Computed values

We ran HSE06 hybrid DFT on a neutral vanadium self-interstitial in Ti6VMoC4 (R3m) (supercell of 24 atoms) and found that its density of states within about 0.4 eV of the Fermi energy is 0.433 states/eV per atom. When ScZrSi (P4/nmm) is calculated with vdW-DF-C09, the density of states within about 0.4 eV of the Fermi energy is 0.797 states/eV per atom. When Sr2Ca3LaTe6 (C2/m) is calculated with vdW-DF2, the density of states within about 0.4 eV of the Fermi energy is 0.463 states/eV per atom. When arsenic on the sulfur site (As_S) (site 1 of 7) in Nb2Mo2S7Se (P3m1) (1 of 21 replaced) is calculated with HSE06+D3(BJ), the density of states within about 0.4 eV of the Fermi energy is 0.284 states/eV per atom. When Sc3FeIn3Ge2 (P31m) is calculated with DFT-LDA, the density of states within about 0.4 eV of the Fermi energy is 0.614 states/eV per atom. We ran r2SCAN+rVV10 on neutral tin on the gold site (Sn_Au) in NiAuSn4 (P4/mmm) (supercell of 24 atoms) and found that its density of states within about 0.4 eV of the Fermi energy is 0.448 states/eV per atom. We ran GGA-PBEsol on Rh2Al5 (P63/mmc) and found that its density of states within about 0.4 eV of the Fermi energy is 0.177 states/eV per atom. When tellurium on the sulfur site (Te_S) (site 3 of 3) in enargite-type Cu3SbS4 (1 of 16 replaced) is calculated with HSE06 hybrid DFT, the density of states within about 0.4 eV of the Fermi energy is 0.009 states/eV per atom. When a neutral arsenic-site vacancy (V_As) in LaRhAsO (P4/nmm) (supercell of 32 atoms) is calculated with r2SCAN meta-GGA, the density of states within about 0.4 eV of the Fermi energy is 0.345 states/eV per atom. When Zr3Ir2NiZnAl2 (Cm) is calculated with GGA-PBEsol, the density of states within about 0.4 eV of the Fermi energy is 0.574 states/eV per atom. When aluminum on the zinc site (Al_Zn) (5-fold site) in Sr3Ag3Zn8 (C2/m) (1 of 16 replaced) is calculated with HSEsol, the density of states within about 0.4 eV of the Fermi energy is 0.383 states/eV per atom. When ScIr2Co (C2/m) is calculated with GGA-PBEsol, the density of states within about 0.4 eV of the Fermi energy is 1.172 states/eV per atom, the spin polarization around the Fermi energy is -17.91 %, the Voigt–Reuss–Hill shear modulus is 110.6 GPa, the VRH Young's modulus is 286.9 GPa, the maximum site-projected spin moment is 0.533 Bohr magnetons and the Poisson's ratio ν_H in the Hill approximation is 0.297. When rhombohedral LaNiO3 is calculated with HSE06 hybrid DFT, the density of states within about 0.4 eV of the Fermi energy is 0.091 states/eV per atom, the spin polarization around the Fermi energy is 100 % and the maximum site-projected spin moment is 1.211 Bohr magnetons. When a neutral Au-on-Pt antisite (site 3 of 4) in Rh2Pt9Au (P4/mmm) (24-atom cell) is calculated with GGA-PBEsol, the density of states within about 0.4 eV of the Fermi energy is 1.459 states/eV per atom. When neutral helium at an interstitial site (He_i) in La3Te4 (I-43d) (supercell of 28 atoms) is calculated with SOGGA, the density of states within about 0.4 eV of the Fermi energy is 0.742 states/eV per atom. When niobium on the tantalum site (Nb_Ta) (next to 4 Co and 8 Ru) in Ta2Ru5Co (P4/mmm) (with 12.5% niobium) is calculated with mBEEF, the density of states within about 0.4 eV of the Fermi energy is 1.058 states/eV per atom.